DFT results

MgPtZn3 [P21/m]
functional: r²SCAN
energy of formation: -0.39 eV/atom

Sc$_3$Ir$_2$In$_4$ [P$\bar{6}$]
functional: r²SCAN
energy of formation: -0.70 eV/atom

Na$_2$LiNiF$_6$ [I4/mmm]
functional: r2SCAN+U
energy of formation: -2.60 eV/atom

CoBO3 [P-1]
functional: r2SCAN+U
energy of formation: -1.82 eV/atom